Simulation summary

compound  case  functional  remark  result
gas-phase reaction AlMeCl2 → AlCl2 + Me  -  ωB97M(2)//PBE0-D3(BJ)  not checked against measurements  bond dissociation enthalpy at 298 K 353.5 kJ mol⁻¹
gas-phase reaction HfF4 → HfF3 + F  -  CCSD(T)//PBE0-D3(BJ)  not checked against measurements  bond dissociation enthalpy at 298 K 674.3 kJ mol⁻¹
gas-phase reaction CuCp2 → CuCp + Cp  -  ωB97M-V//PBE0-D3(BJ)  not checked against measurements  bond dissociation enthalpy at 298 K 184.6 kJ mol⁻¹; ΔGr at 298 K and 1 bar 138 kJ mol⁻¹; ΔGr at 500 K and 1 bar 104 kJ mol⁻¹; ΔGr at 700 K and 1 bar 69 kJ mol⁻¹
gas-phase reaction Pd(dmamp)2 → Pd(dmamp) + dmamp  dmamp: 1-dimethylamino-2-methyl-2-propoxo  ωB97M-V//PBE0-D3(BJ)  not checked against measurements  bond dissociation enthalpy at 298 K 399.2 kJ mol⁻¹; ΔGr at 298 K and 1 bar 322 kJ mol⁻¹; ΔGr at 500 K and 1 bar 269 kJ mol⁻¹; ΔGr at 700 K and 1 bar 217 kJ mol⁻¹
gas-phase reaction TaCl4(NHiPr) → TaCl4 + NHiPr  -  r²SCAN-D4//PBE0-D3(BJ)  not checked against measurements  bond dissociation enthalpy at 298 K 326.8 kJ mol⁻¹
gas-phase reaction MgCp2(py) → MgCp2 + pyridine  py: pyridine  r²SCAN-D4//PBE0-D3(BJ)  not checked against measurements  bond dissociation enthalpy at 298 K 39.3 kJ mol⁻¹
gas-phase reaction B(NHtBu)3 → B(NHtBu)2 + NHtBu  -  CCSD(T)//PBE0-D3(BJ)  not checked against measurements  bond dissociation enthalpy at 298 K 473.0 kJ mol⁻¹
the gas-phase reaction Zr(NH2)3(NMe2) → Zr(NH2)2(NMe2) + NH2  -  ωB97M-V//PBE0-D3(BJ)  not checked against measurements  bond dissociation enthalpy at 298 K 416.1 kJ mol⁻¹; ΔGr at 298 K and 1 bar 371 kJ mol⁻¹; ΔGr at 500 K and 1 bar 341 kJ mol⁻¹; ΔGr at 700 K and 1 bar 311 kJ mol⁻¹
gas-phase reaction AlH2(NH2) → AlH(NH2) + H  -  r²SCAN-D4//PBE0-D3(BJ)  not checked against measurements  bond dissociation enthalpy at 298 K 342.1 kJ mol⁻¹
gas-phase reaction LaCp3(SMe2) → LaCp3 + Me2S  -  ωB97M(2)//PBE0-D3(BJ)  not checked against measurements  bond dissociation enthalpy at 298 K 72.2 kJ mol⁻¹
gas-phase reaction Ir(thd)(cod) → Ir(cod) + thd  cod: 1,5-cyclooctadiene, thd: 2,2,6,6-tetramethyl-3,5-heptanedionato  ωB97M-V//PBE0-D3(BJ)  not checked against measurements  bond dissociation enthalpy at 298 K 504.7 kJ mol⁻¹; ΔGr at 298 K and 1 bar 431 kJ mol⁻¹; ΔGr at 500 K and 1 bar 379 kJ mol⁻¹; ΔGr at 700 K and 1 bar 327 kJ mol⁻¹
gas-phase reaction TiI → Ti + I  -  r²SCAN-D4//PBE0-D3(BJ)  a ground state's spin is unsure  bond dissociation enthalpy at 298 K 351.0 kJ mol⁻¹
gas-phase reaction ReCl → Re + Cl  -  r²SCAN-D4//PBE0-D3(BJ)  a ground state's spin is unsure  bond dissociation enthalpy at 298 K 329.0 kJ mol⁻¹
gas-phase reaction Hf(NEt2)(OMe)3 → Hf(NEt2)(OMe)2 + OMe  -  PBE0-D3(BJ)  not checked against measurements  bond dissociation enthalpy at 298 K 463.7 kJ mol⁻¹; reaction entropy at 298 K and 1 bar 168 J/(mol K)
gas-phase reaction B(iBu)3 → B(iBu)2 + iBu  -  ωB97M(2)//PBE0-D3(BJ)  not checked against measurements  bond dissociation enthalpy at 298 K 421.4 kJ mol⁻¹
gas-phase reaction Ga(C5Me5) → Ga + C5Me5  -  CCSD(T)//PBE0-D3(BJ)  not checked against measurements  bond dissociation enthalpy at 298 K 333.6 kJ mol⁻¹
gas-phase reaction SbMe2(OiPr) → SbMe2 + OiPr  -  r²SCAN-D4//PBE0-D3(BJ)  not checked against measurements  bond dissociation enthalpy at 298 K 279.7 kJ mol⁻¹
gas-phase reaction GaH2(NEt2) → GaH2 + NEt2  -  ωB97M(2)//PBE0-D3(BJ)  not checked against measurements  bond dissociation enthalpy at 298 K 342.2 kJ mol⁻¹
the gas-phase reaction ZrCl2(OH)2 → ZrCl(OH)2 + Cl  -  PBE0-D3(BJ)  not checked against measurements  bond dissociation enthalpy at 298 K 486.4 kJ mol⁻¹; reaction entropy at 298 K and 1 bar 130 J/(mol K)
gas-phase reaction RhCp(C4H6) → Rh(C4H6) + Cp  C4H6: butadiene  PBE0-D3(BJ)  not checked against measurements  bond dissociation enthalpy at 298 K 427.1 kJ mol⁻¹; reaction entropy at 298 K and 1 bar 221 J/(mol K)
gas-phase reaction TaCl4(hfac) → TaCl4 + hfac  hfac: hexafluoroacetylacetonato  r²SCAN-D4//PBE0-D3(BJ)  not checked against measurements  bond dissociation enthalpy at 298 K 405.2 kJ mol⁻¹
gas-phase reaction MoBr2 → MoBr + Br  -  ωB97M-V//PBE0-D3(BJ)  -  bond dissociation enthalpy at 298 K 311.4 kJ mol⁻¹; ΔGr at 298 K and 1 bar 278 kJ mol⁻¹; ΔGr at 500 K and 1 bar 255 kJ mol⁻¹; ΔGr at 700 K and 1 bar 232 kJ mol⁻¹
gas-phase reaction BCl2(Me-amd) → BCl2 + Me-amd  Me-amd: N,N'-dimethylacetamidinato  PBE0-D3(BJ)  not checked against measurements  bond dissociation enthalpy at 298 K 508.6 kJ mol⁻¹; reaction entropy at 298 K and 1 bar 186 J/(mol K)
gas-phase reaction HfMeCl3 → HfMeCl2 + Cl  -  CCSD(T)//PBE0-D3(BJ)  not checked against measurements  bond dissociation enthalpy at 298 K 521.6 kJ mol⁻¹
gas-phase reaction GaMe2(hfac) → GaMe2 + hfac  hfac: hexafluoroacetylacetonato  ωB97M-V//PBE0-D3(BJ)  not checked against measurements  bond dissociation enthalpy at 298 K 473.7 kJ mol⁻¹; ΔGr at 298 K and 1 bar 410 kJ mol⁻¹; ΔGr at 500 K and 1 bar 366 kJ mol⁻¹; ΔGr at 700 K and 1 bar 322 kJ mol⁻¹
gas-phase reaction Al(CH2tBu)Cl2 → AlCl2 + CH2tBu  -  ωB97M-V//PBE0-D3(BJ)  not checked against measurements  bond dissociation enthalpy at 298 K 346.3 kJ mol⁻¹; ΔGr at 298 K and 1 bar 290 kJ mol⁻¹; ΔGr at 500 K and 1 bar 250 kJ mol⁻¹; ΔGr at 700 K and 1 bar 209 kJ mol⁻¹
the gas-phase reaction Ge(NMe2)4 → Ge(NMe2)3 + NMe2  -  r²SCAN-D4//PBE0-D3(BJ)  not checked against measurements  bond dissociation enthalpy at 298 K 257.6 kJ mol⁻¹
gas-phase reaction SbCl3(PH3) → SbCl3 + PH3  -  r²SCAN-D4//PBE0-D3(BJ)  not checked against measurements; a ligand is only loosely held  bond dissociation enthalpy at 298 K 15.1 kJ mol⁻¹
gas-phase reaction ScCl2(NHMe) → ScCl2 + NHMe  -  r²SCAN-D4//PBE0-D3(BJ)  not checked against measurements  bond dissociation enthalpy at 298 K 382.5 kJ mol⁻¹
the gas-phase reaction Nb(NtBu)(OEt)3 → Nb(NtBu)(OEt)2 + OEt  -  ωB97M(2)//PBE0-D3(BJ)  not checked against measurements  bond dissociation enthalpy at 298 K 445.7 kJ mol⁻¹
gas-phase reaction InMe2(CH2tBu) → InMe2 + CH2tBu  -  ωB97M-V//PBE0-D3(BJ)  not checked against measurements  bond dissociation enthalpy at 298 K 259.7 kJ mol⁻¹; ΔGr at 298 K and 1 bar 203 kJ mol⁻¹; ΔGr at 500 K and 1 bar 162 kJ mol⁻¹; ΔGr at 700 K and 1 bar 121 kJ mol⁻¹
gas-phase reaction AuMe3(SMe2) → AuMe3 + Me2S  -  ωB97M-V//PBE0-D3(BJ)  this method missed its lab check  bond dissociation enthalpy at 298 K 118.3 kJ mol⁻¹; ΔGr at 298 K and 1 bar 66 kJ mol⁻¹; ΔGr at 500 K and 1 bar 31 kJ mol⁻¹; ΔGr at 700 K and 1 bar -3 kJ mol⁻¹